crystal	space group	system	functional	result
aluminum	No. 225	Si on one Al site paired with F displaced from the center of a second, vacant Al site, 108-site supercell, pair separation 2.59 Å, lattice-site separation 2.82 Å, no common host neighbors, F coordinated by 2 Al	r2SCAN	relaxation volume change ΔV_rel on pairing 2.3 Å³; maximum displacement d_max of the host atoms 0.12 angstrom; Si Bader charge -1.93 e; closest Si-Al contact 2.57 angstrom; displacement of Si from the ideal lattice site 0.45 angstrom; F Bader charge -1.00 e
copper	No. 225	interstitial H paired with Al substituting for Cu, 3.14 Å pair in a 108-site cell, 3 host atoms common to both first shells, H–Cu coordination number 6	r2SCAN	relaxation volume change ΔV_rel on pairing 0.0 Å³; maximum displacement d_max of the host atoms 0.05 angstrom; Al Bader charge 1.74 e; closest Al-Cu contact 2.53 angstrom; displacement of Al from the ideal lattice site 0.03 angstrom; H Bader charge -0.28 e